Calculated properties

monoclinic LaScBr4Cl2 (Pm) by DFT (PBEsol) (remark: doubtful: it relaxed to a cell whose proportions differ from the given one's by over 8%) -> mean electron mass 1.94 electron masses